DFT results

Q: What does r²SCAN give for TaMoO (space group P21)?
A: The average volume per atom is 14.3 A^3/atom.

Q: What does r2SCAN+U give for Na4MnO4 (space group P-1)?
A: The average volume per atom is 13.3 A^3/atom.

Task: estimate the r²SCAN result for Ga₅InN₄ (space group P3m1).
Answer: average volume per atom 13.5 A^3/atom

Q: What does r²SCAN give for Ga₂FeCoSr₄As₂O₆ (space group P-4m2)?
A: The average volume per atom is 15.3 A^3/atom.

Task: estimate the r²SCAN result for BiAlK (space group C2/c).
Answer: average volume per atom 35.1 A^3/atom

Task: estimate the r2SCAN+rVV10 result for BPF₆ (space group Cm).
Answer: average volume per atom 15.0 A^3/atom

Task: estimate the r2SCAN+rVV10 result for CuSeS₃ (space group P2₁).
Answer: average volume per atom 21.0 A^3/atom

Q: What does r2SCAN+rVV10 give for Mo₂WO₇ (space group Pc)?
A: The average volume per atom is 11.5 A^3/atom.

Task: estimate the r²SCAN result for TaRuO₅ (space group P2₁/c).
Answer: average volume per atom 11.3 A^3/atom

Q: What does HSEsol give for Fe₂CuAgSe₄ (space group I-4)?
A: The average volume per atom is 22.2 A^3/atom.

Q: What does r2SCAN+rVV10 give for CoRhZrTe6 (space group P-31m)?
A: The average volume per atom is 25.5 A^3/atom.

Task: estimate the r²SCAN result for BaCaZr2O6 (space group Imm2).
Answer: average volume per atom 14.0 A^3/atom